DFT results

r2SCAN+rVV10 shifted to the HSE06 gap run on La4N2Se3 (Pnma) finished: index of refraction for a-polarized light (589 nm) = 2.76, refractive index along the b axis at 589 nm = 2.86, refractive index at 589 nm for light polarized along c = 2.78
r2SCAN+U shifted to the HSE06 gap run on MnMgP2O7 (C2) finished: principal refractive index at 589 nm (axis inclined 21° to c) = 1.66, n(589 nm) at 34° from the a axis = 1.67, refractive index along the b axis at 589 nm = 1.68
r2SCAN+rVV10 shifted to the HSE06 gap run on GdRaCl5 (C2/c) finished: principal refractive index at 589 nm (axis inclined 43° to c) = 1.82, n(589 nm) at 46° from the a axis = 1.85, refractive index along the b axis at 589 nm = 1.85
r2SCAN shifted to the HSE06 gap run on ZrCu2Se2S (C2/m) finished: refractive index along the b axis at 589 nm = 3.45, n(589 nm) at 9° from the a axis = 3.42, refractive index (589 nm, nearly ⊥ ab plane) = 3.75
r2SCAN+U+rVV10 shifted to the HSE06 gap run on C6H20CoN2O12 (P-1) finished: n(589 nm) at 23° from the a axis = 1.51, principal refractive index at 589 nm (axis inclined 26° to c) = 1.62, refractive index at 589 nm in a direction 32° from the b axis = 1.69
r2SCAN+rVV10 shifted to the HSE06 gap run on C20H14MnO10 (P-1) finished: refractive index at 589 nm in a direction 6° from the b axis = 1.55, n(589 nm) at 35° from the a axis = 1.87, principal refractive index at 589 nm (axis inclined 30° to c) = 2.20
r2SCAN+rVV10 shifted to the HSE06 gap run on C15H13ClN2O3 (P-1) finished: n(589 nm) at 41° from the a axis = 1.56, principal refractive index at 589 nm (axis inclined 49° to c) = 2.03, principal refractive index at 589 nm (axis inclined 41° to c) = 2.38
r2SCAN shifted to the HSE06 gap run on Sb2O8STe (P-1) finished: principal refractive index at 589 nm (axis inclined 24° to c) = 1.97, n(589 nm) at 10° from the a axis = 2.00, refractive index at 589 nm in a direction 36° from the b axis = 2.04
r2SCAN+rVV10 shifted to the HSE06 gap run on MoW2Te2Se4 (P3m1) finished: index of refraction at 589 nm for light polarized perpendicular to the c-axis = 4.71, refractive index at 589 nm for light polarized along c = 3.46
r2SCAN shifted to the HSE06 gap run on CoLaN3 (P-1) finished: refractive index at 589 nm in a direction 20° from the b axis = 2.84, principal refractive index at 589 nm (axis inclined 25° to c) = 3.46, n(589 nm) at 38° from the a axis = 5.74
r2SCAN shifted to the HSE06 gap run on Zn3Rb2O4 (C2/c) finished: n(589 nm) at 34° from the a axis = 1.88, refractive index along the b axis at 589 nm = 1.88, principal refractive index at 589 nm (axis inclined 45° to c) = 1.89
r2SCAN+rVV10 shifted to the HSE06 gap run on RbBrCl2 (R-3m) finished: index of refraction at 589 nm for light polarized perpendicular to the c-axis = 1.64, refractive index at 589 nm for light polarized along c = 2.59
r2SCAN shifted to the HSE06 gap + SOC run on Ca2PbCl6 (P-31m) finished: index of refraction at 589 nm for light polarized perpendicular to the c-axis = 1.87, refractive index at 589 nm for light polarized along c = 1.84
r2SCAN+U shifted to the HSE06 gap run on FeAuF6 (R-3) finished: index of refraction at 589 nm for light polarized perpendicular to the c-axis = 1.90, refractive index at 589 nm for light polarized along c = 1.96
r2SCAN+rVV10 shifted to the HSE06 gap run on PaCaRb2S4 (P2/m) finished: principal refractive index at 589 nm (axis inclined 35° to c) = 2.08, refractive index along the b axis at 589 nm = 2.17, n(589 nm) at 17° from the a axis = 2.22
r2SCAN+U+rVV10 shifted to the HSE06 gap run on FrFe2Cl6 (C2) finished: n(589 nm) at 17° from the a axis = 1.77, principal refractive index at 589 nm (axis inclined 27° to c) = 1.81, refractive index along the b axis at 589 nm = 1.82
r2SCAN shifted to the HSE06 gap run on K2Y2NpO6 (C2/m) finished: RI (λ = 589 nm, ⊥ ab plane) = 1.70, n(589 nm) at 6° from the a axis = 1.82, refractive index at 589 nm in a direction 6° from the b axis = 1.82
r2SCAN+rVV10 shifted to the HSE06 gap run on Ba2BiAlS5 (Pnma) finished: index of refraction for a-polarized light (589 nm) = 2.46, refractive index along the b axis at 589 nm = 2.55, refractive index at 589 nm for light polarized along c = 2.50
r2SCAN+rVV10 shifted to the HSE06 gap run on PdCs2Se8 (I41/acd) finished: index of refraction at 589 nm for light polarized perpendicular to the c-axis = 3.00, refractive index at 589 nm for light polarized along c = 2.67
r2SCAN+U shifted to the HSE06 gap run on iron(II) ultraphosphate (P21/c) finished: n (λ = 589 nm, E nearly ⊥ bc) = 1.58, refractive index along the b axis at 589 nm = 1.60, principal refractive index at 589 nm (axis inclined 4° to c) = 1.60
r2SCAN+rVV10 shifted to the HSE06 gap run on AlSBr (Pca21) finished: index of refraction for a-polarized light (589 nm) = 1.99, refractive index along the b axis at 589 nm = 2.01, refractive index at 589 nm for light polarized along c = 2.01
r2SCAN shifted to the HSE06 gap run on PtCsH2F8 (P-1) finished: n(589 nm) at 27° from the a axis = 1.51, refractive index at 589 nm in a direction 57° from the b axis = 1.70, principal refractive index at 589 nm (axis inclined 11° to c) = 1.72
r2SCAN+rVV10 shifted to the HSE06 gap run on C16H10AuN6NaS6 (P21/c) finished: principal refractive index at 589 nm (axis inclined 25° to c) = 1.74, refractive index along the b axis at 589 nm = 2.22, n(589 nm) at 10° from the a axis = 3.74
r2SCAN+rVV10 shifted to the HSE06 gap run on TiPtF6 (C2/m) finished: n(589 nm) at 47° from the a axis = 1.75, refractive index along the b axis at 589 nm = 1.90, principal refractive index at 589 nm (axis inclined 27° to c) = 1.91